Calculated properties

| crystal | symmetry | system | method | remark | distance from the Cd atom to its nearest neighbour, F (charge -2) [Å] | displacement of the Cd atom from the lattice site (charge -2) [Å] |
|---|---|---|---|---|---|---|
| rutile MgF2 | P42/mnm, no. 136 | Cd_Mg | DFT-HSE06 | this charge state isn't settled | 2.43 | 0.84 |